First-principles data

- wurtzite ZnO (P6₃mc), Na_Zn center, trigonal C_3v center, charge q = -1: RPBE at r2SCAN's lattice average distance between the defect Na atom and 4 neighboring O atoms 2.159 Å